- ZrTaAu8 (space group Cmmm): SCAN (remark: doubtful: it includes the strain energy of another functional's geometry) ΔEf -0.23 eV per atom